[HSE06] Hf3AuCu2Zn3 (P31m), Ta substituting for Hf, 1 in 9: density of states within about 0.4 eV of the Fermi level = 0.429 states/eV per atom
[PBEsol] Sc4BiS2 (#11), neutral vacant Sc site (VSc) (4-fold site), 28-atom supercell: density of states within about 0.4 eV of the Fermi level = 0.619 states/eV per atom
[rVV10] GeI2 (R-3m), sheet, 2 layers: ionization energy = 6.0 eV
[r2SCAN+SOC] HfRuRhIn (#216), Ga incorporated on the In sublattice (GaIn), 1 of 8 replaced: density of states within about 0.4 eV of the Fermi level = 0.172 states/eV per atom
[HSE06] D024 TiPt3, Cd incorporated on the Ti sublattice (CdTi) (site 2 of 2), 1 of 8 replaced: substitution energy = 2.5 eV
[PET-OMat-S (machine-learned potential)] TaNb4Si3 (I4/mcm), (100) surface, 10.0 Å film: surface energy = 2.4 J/m2
[PBEsol] CsC (P31m), neutral C interstitial, 36-atom cell, C-rich: formation energy = 0.4 eV
[PBEsol] Sc6Zn2Cd3Si (#38): volume = 19 Å³/atom
[LDA] TiPdZn2 (#216), Ag incorporated on the Pd sublattice (AgPd), 1 of 8 replaced: density of states within about 0.4 eV of the Fermi level = 0.448 states/eV per atom
[PBEsol] Na2MgAlF7 weberite, S incorporated on the F sublattice (SF) (next to 1 Al), 1 of 28 replaced: net spin moment of the cell = 1 μB, largest spin moment on one atom = 0.607 μB
[r2SCAN] La3Ag3Zn8 (C2/m), neutral Ag vacancy (next to 4 Ag and 4 Zn), 28-atom cell, from the pure elements: formation energy = 1.5 eV
[PBEsol] RhPdCuIn (#216), Zn incorporated on the In sublattice (ZnIn), 12.5% Zn doping: density of states within about 0.4 eV of the Fermi level = 0.463 states/eV per atom